DFT results

r2SCAN+rVV10 run on (NH₂ + H)/Si(100)-(2×1) with one pair on every dimer and all pairs oriented alike along the row, band of the C-H stretch of CH2 bonded to C and N (the higher in wavenumber of 2 such; 3 modes per cell) at the reacting site after the step N-H* + Hf(NEtMe)4 → N-Hf(NEtMe)3* + HNEtMe, cell area 1.2 nm² (remark: the product may have lower forms) finished: mean length of the bonds involved in the stretch = 1.099 angstrom, longitudinal interatomic force constant (Cartesian IFC) of the bond = 28.0 eV/Å²
PBEsol run on alpha-cristobalite SiO₂ (101) surface carrying 4.9 × 10¹⁴ single silanols/cm², band of the Si-O stretch of OH bonded to Si and Y (one mode per cell) at the reacting site after the step Y-O-H* + HfCl4 → Y-O-HfCl3* + HCl (earlier: YCp3 binds at O-H and loses Cp as CpH, then H2O replaces the grafted group's Cp with OH, releasing CpH (twice)), cell area 1.6 nm² (remark: another conformer than in r2SCAN+rVV10; one OH had gained or lost an atom beforehand, which the equation doesn't show; the product may have lower forms) finished: mean length of the bonds involved in the stretch = 1.652 angstrom
rev-vdW-DF2 run on bare ruthenium (0001) substrate, band of the symmetric Ru-Si stretch of SiH bonded to three Ru (mixed with the wag of H bonded to Ru and Si; one mode per cell) at the reacting site before the step Cl* + SiH3* → SiH3Cl (earlier: SiH3Cl dissociates at its bond to Cl), cell area 1.0 nm² finished: mean length of the bonds involved in the stretch = 2.372 angstrom
rev-vdW-DF2 run on amorphous HfO₂ with 6.7 OH/nm², band of the O-H stretch of hydrogen-bonded OH bonded to two Hf (the higher in wavenumber of 2 such; one mode per cell) at the reacting site after the step O-H* + O-HfCl3* → (O)2HfCl2* + HCl (earlier: HfCl4 binds at O-H and loses Cl as HCl), cell area 1.2 nm² (remark: one small patch, and a learned potential made the glass; the product may have lower forms) finished: mean length of the bonds involved in the stretch = 0.982 angstrom
rev-vdW-DF2 run on β-Si3N4(0001) with 6.0 OH and 6.0 NH per nm², band of the Si-O stretch of O bonded to Hf and Si (mixed with the Hf-O stretch of O bonded to Hf and Si; one mode per cell) at the reacting site after the step O-H* + HfCl4 → O-HfCl3* + HCl, 1.5 nm² cell (remark: the product may have lower forms) finished: mean length of the bonds involved in the stretch = 1.650 angstrom